Simulation summary

## Cu₂CdHfSe₄ (space group Fmm2)
PBEsol results
calculated band gap: 0.94 eV

## Sn2Te3 (space group R-3m), +3.6% biaxial strain in the (0001) plane, other dimensions held
LDA results
remark: doubtful
energy relative to the unstrained cell: 25.05 meV/atom

## HfZrSn₂S₈ (space group C2/m)
PBEsol results
hole mass (harmonic mean over directions): 0.342 m_e

## Al₃Y₃AgCuCd (space group P-6)
PBEsol results
density of states within about 0.2 eV of the Fermi level: 0.509 states/eV per atom

## Sc₄Ag₂ZnAl (space group R-3m)
r²SCAN results
bulk modulus: 85 GPa

## La₂TiZnAs₂O₂ (space group P-4m2), at the lattice parameters of La₂TiZnSb₂O₂
r²SCAN results
mean distance to the nearest neighbour: 2.519 Å
mean distance from the As site to its 4 nearest neighbours: 2.614 Å

## LaGaAsBi (space group C222₁)
r²SCAN results
remark: doubtful
density of states within about 0.2 eV of the Fermi level: 0.030 states/eV per atom

## In₂B₃P₄Sb (space group Cm)
PET-MAD-S 1.6 (machine-learned potential) results
shear modulus (Hill average): 57.48 GPa
Young's modulus (Hill average): 144.2 GPa
Poisson's ratio (Hill average): 0.255
longitudinal speed of sound in a polycrystal: 6.032 km/s
transverse speed of sound in a polycrystal: 3.461 km/s
elastic Debye temperature: 440.3 K

## FePt₆Ni (space group P4/mmm), (001) biaxial strain, ε∥ = +2%, ε⊥ = 0
PBEsol+DMFT results
largest lasting moment of a d shell in the paramagnet: 2.971 μB
largest instantaneous moment of a d shell: 3.108 μB

## Au₂HgSnS₂Te₂ (space group Fmm2)
HSE06 results
remark: doubtful: it includes the strain energy of another functional's geometry
formation energy: -0.12 eV/atom

## Ba₂LaSbO₆ (space group R-3), -0.5% (0001) biaxial strain
HSE06@PBE results
calculated band gap: 5.98 eV

## SrCuF₄ (space group Cmcm)
PET-OMat-S (machine-learned potential) results
remark: without LO-TO splitting
highest zone-center phonon: 486 cm-1

## PtCu3 (space group Pm-3m)
r²SCAN results
density of states within about 0.2 eV of the Fermi level: 0.446 states/eV per atom
mean Fermi velocity: 5.979 10⁵ m/s

## Ga₂AlB₂N₅ (space group Imm2)
MACE-MPA-0+D3(BJ) (machine-learned potential) results
volume: 8.7 Å³/atom

## NpIr2Si2 (space group P4/nmm), +0.75% uniaxial strain along [001]
HSE06 results
remark: not the ground state
calculated band gap: 0.00 eV

## Co₂Pt₂PdNi (space group P4mm), -1.5% (001) biaxial strain
PBEsol+SOC results
density of states within about 0.2 eV of the Fermi level: 1.097 states/eV per atom
largest spin moment on one atom: 1.853 μB
largest orbital moment on one atom, in size: 0.090 μB

## La2CoIr3B4C2 (space group C222)
SevenNet-l3i5 (machine-learned potential) results
remark: without LO-TO splitting
highest zone-center phonon: 1221 cm-1

## ordered Sn₁.₅Si₂.₅Pb₃ (space group R3m)
OFR2 results
density of states within about 0.4 eV of the Fermi level: 0.234 states/eV per atom

## BaAs₂O₆ (space group C2/c), +0.75% uniaxial strain parallel to [001]
PBEsol results
volume: 14.1 Å³/atom

## Mg₆Zn₄CdSi (space group Cmmm)
PBEsol results
remark: without LO-TO splitting
highest zone-center phonon: 280 cm-1

## Ni₇Zn (space group Fm-3m)
PBEsol results
bulk modulus: 215 GPa

## RbBaAs (space group P-62m), at the lattice parameters of KBaAs
SevenNet-0 (machine-learned potential) results
shear modulus (Hill average): 8.92 GPa
Young's modulus (Hill average): 24.12 GPa
elastic constant C11: 35.87 GPa
elastic constant C12: 23.17 GPa
elastic constant C13: 18.15 GPa
elastic constant C33: 54.78 GPa

## strontium hafnate (space group Cmcm), -1% uniaxial strain parallel to [100]
HSE06 results
lattice constant a: 5.863 Å
lattice constant b: 12.40 Å
lattice constant c: 5.718 Å
density: 5.020 g/cm³
mean distance to the nearest neighbour: 2.036 Å
shortest distance from O to its first shell of neighbours: 1.858 Å
measured: unstrained SrHfO3 (perovskite): density 7.74 g/cm³ (from unit-cell volume)

## WC-type ruthenium monoboride, +0.8% uniaxial strain parallel to [11-20]
r²SCAN results
calculated band gap: 0.00 eV